First-principles data

Formula	Space group	System	Functional	Result	observed
monoclinic Pt4Hf3Si4	#12	point defect Ga(Si) (next to 3 Hf and 6 Pt), substitution level 1/12	DFT-r2SCAN	length of lattice vector a 7.883 Å; length of lattice vector b 13.01 Å; lattice parameter c 4.002 Å; average distance from the impurity site to the 9 nearest atoms 2.673 Å; change in average atomic volume 0.490 %	-
PbFAt	-	free-standing 2D crystal	DFT-r2SCAN	length of lattice vector a 4.238 Å; thickness between the outermost atoms 6.327 Å	-
VCo2Ga	Fm-3m	Ir substituting for Co, 12.5% Ir	DFT-r2SCAN	length of lattice vector a 5.775 Å; average distance from the impurity site to the 8 nearest atoms 2.552 Å; change in average atomic volume 3.037 %	-
tetragonal Fe4ZrSi2	#136	-	DFT-PBEsol	length of lattice vector a 6.841 Å; lattice parameter c 3.663 Å; ρ 7.182 g/cc; mean nearest-neighbour (NN) spacing 2.343 Å; average distance from Si to its 6 nearest neighbors 2.305 Å	a = 7.004, c = 3.755 Å (X-ray diffraction), density 6.63 g/cm³
Fe3PtN	R-3m	C substituting for N, 1 in 7	DFT-r2SCAN	length of lattice vector a 5.446 Å; lattice parameter c 6.673 Å; average distance from the impurity site to the 6 nearest atoms 1.934 Å; change in average atomic volume 0.360 %	-
zeta-Fe2N-type W2C	-	point defect P(C), 12.5% P-doped	DFT-r2SCAN	length of lattice vector a 4.754 Å; length of lattice vector b 6.123 Å; lattice parameter c 5.321 Å; average distance from the impurity site to the 6 nearest atoms 2.308 Å; change in average atomic volume 3.729 %	-
orthorhombic Ga8CuMg2	#65	-	DFT-r2SCAN	length of lattice vector a 5.871 Å; length of lattice vector b 5.989 Å; lattice parameter c 10.84 Å	-
TiIr6Rh	Fm-3m	Co substituting for Rh, 1 in 4	DFT-r2SCAN	length of lattice vector a 7.672 Å; average distance from the impurity site to the 12 nearest atoms 2.704 Å; change in average atomic volume -0.462 %	-